According to r²SCAN+rVV10, the reaction N2H4(g) → NH2* + NH2* (dissociative adsorption; NH2 goes to the Ga atom and NH2 to the N atom) at two bonded surface atoms (bare Ga and bare N) on clean (10-10) surface of GaN (1.32 nm² slab cell) (remark: its electronic state is in doubt) has a d(N–Ga) at the TS (bond formed) of 2.04 angstrom, a d(N–N) at the TS (bond formed) of 2.31 angstrom, a TS bond length of the N–N bond that is cleaved of 2.25 angstrom and a lower bound on ν_imag at the transition state of 263 cm^-1.

According to r²SCAN+rVV10, one H2O molecule in amorphous GeS2 (at one cell's bottleneck, centred 2.58 Å from the nearest atom of the undisturbed glass, closest contact H to S 2.44 Å, at the transition state) (remark: a learned potential made the glass; what the saddle joins is unconfirmed; the barrier is only a lower bound for its path; one of the path's saddles is unconfirmed, so the barrier may be too low; a lower path may be missing) has a net molecular charge (Bader) of -0.04 e, a greatest distance between bonded atoms of the molecule of 0.972 angstrom, a maximum atomic displacement of the glass of 0.70 angstrom and a glass-network distortion energy ΔE_dist of 0.43 eV.

At the optB88-vdW//rev-vdW-DF2 level, the reaction Ru(CH2CHCH2)2(cod)* + O* → Ru(CH2CHCH2)2* + cyclo[CH(O)CH2CH2CHCHCH2CH2CH]* on Ru(0001) precovered with 7.5 O per nm² (1.59 nm² cell, cod: 1,5-cyclooctadiene) (remark: the same calculation in rev-vdW-DF2 missed its lab check on clean surfaces' barriers; only an estimate, as no saddle converged) shows an activation barrier with respect to the separately adsorbed reactants of 3.69 eV.

At the PBEsol ΔSCF on r²SCAN+rVV10 geometries level, a C atom (bonded to 3 H and O; one of 4 alike) of intact adsorbed Hf(OMe)4 on amorphous Si2N2O surface bearing 1.7 NH2, 3.4 OH and 3.4 NH nm⁻² (surface concentration Γ = 0.85 nm⁻²) (remark: its lab check passed, but had no case like this; one small patch, and a learned potential made the glass; the surface is metastable, as it has a lower form) shows a C 1s core-level binding energy (CLBE, from the surface's pre-adsorption vacuum level, aligned to one measured peak) of 291.12 eV.